ZrIr₂/gallium nitride (101̄0) Schottky contact
functional: r²SCAN with HSE06 band edges
remark: this method failed its lab check
electron barrier: 1.00 eV
hole barrier: 2.15 eV